DFT results

Sc₂Ni₃Ge (P6₃/mmc) | TM | computed electronic band gap 0.00 eV
SmNi₂Ge₂ (I4/mmm) | HSE12 | computed electronic band gap 0.00 eV
Nb₂Sn(001) surface (I4/mmm), 4.5-Å-thick slab | HSE06 | computed electronic band gap 0.00 eV
Mn5ZnGa2 (I4/mmm), (100) surface, 5.6 Å film | HSE12 | computed electronic band gap 0.00 eV
Lu₃Te₂SeH₃ (R32) | SCAN+rVV10 | computed electronic band gap 1.80 eV
Nb6Cr7 (R-3m), (10-11) surface, 4.2 Å film | HSE06 | computed electronic band gap 0.00 eV
Ba₂SrIn₂As₃P (Cm) | GGA-PBEsol | computed electronic band gap 0.00 eV
Ga₃AlBAs₅(100) surface (Imm2), 5.8-Å-thick slab | r2SCAN+D3(BJ) | computed electronic band gap 0.00 eV